DFT results

Sn7Ga2O6 (C2/m) by PBEsol => average volume per atom 17.6 Å³/atom